First-principles data

We ran r²SCAN on r²SCAN+rVV10 geometries on the reaction Ge-Se + H2S → Ge-SH + H-Se of one molecule with one Ge-Se bond in a-GeSe₂ (one bond chosen as representative, 2.36 Å long, coordination 4 Se at the attacked Ge and 2 Ge at the leaving Se, angle at that Se 102°) (remark: not checked against measurements; a learned potential made the glass) and found that its encounter complex energy relative to the infinitely separated molecule and glass is 0.76 eV.